Computed values

Compound	Case	Method	Remark	¹H a$_{iso}$ [MHz]	Principal value of A(¹H) with the smallest magnitude [MHz]	¹H A-tensor principal value (middle by absolute value) [MHz]	¹H hyperfine coupling tensor principal component (largest in magnitude) [MHz]
amorphous In-Zn mixed oxide with a molar In-to-Zn ratio of 5:1	H atom (neighbours Zn at 1.79 Å (which has 4 O), In at 2.03 Å (4 O); nearest O at 2.67 and 2.70 Å) at an O vacancy with one H 2.6 Å away (charge 0; as H on metal; the missing O was bonded to 3 In; the metals nearest to the vacant site are In at 2.0 Å, In at 2.1 Å, In at 2.3 Å, Zn at 3.3 Å and Zn at 3.3 Å)	r2SCAN meta-GGA	not checked against measurements; a learned potential made the glass; it may ionize in a larger cell; this form is never the stable one in HSE06	39.8	38.6	38.9	41.8
amorphous multicomponent oxide with In, Ga and Zn cations in a mole ratio of 1:3:6	H atom (neighbours Zn at 1.63 Å (which has 2 O), Zn at 1.69 Å (3 O); nearest O at 2.59 and 2.66 Å) at an O vacancy holding one H (charge 0; as H on metal; the missing O was bonded to 1 Ga and 3 Zn; nearest metals Zn at 1.6 Å, Ga at 1.8 Å, Zn at 2.2 Å, Zn at 2.7 Å and Zn at 3.5 Å)	r2SCAN meta-GGA	not checked against measurements; a learned potential made the glass; this form is never the stable one in HSE06	161	158	160	165
amorphous Ga2O3	H atom (neighbours Ga at 1.58 Å (which has 3 O), Ga at 1.73 Å (5 O); nearest O at 2.46 and 2.48 Å) at an O vacancy with one H 3.4 Å away (charge 0; as H on metal; the missing O was bonded to 3 Ga; the metals nearest to the vacant site are Ga at 2.2 Å, Ga at 2.4 Å, Ga at 2.6 Å, Ga at 3.1 Å and Ga at 3.3 Å)	r2SCAN meta-GGA	not checked against measurements; a learned potential made the glass; this form is never the stable one in HSE06	11.5	10.2	11.1	13.2
amorphous form of InGaZnO$_{4}$	H atom (neighbours Zn at 1.53 Å (which has 2 O); nearest O at 2.53 and 2.85 Å) at an O vacancy holding one H (charge 0; as H on metal; the missing O was bonded to 1 Ga and 2 Zn; nearest metals Zn at 1.8 Å, Ga at 1.9 Å, Zn at 2.0 Å, Zn at 2.7 Å and Zn at 3.3 Å)	LAK on r2SCAN geometries	not checked against measurements; a learned potential made the glass; it may ionize in a larger cell; this form is never the stable one in HSE06	147	144	145	151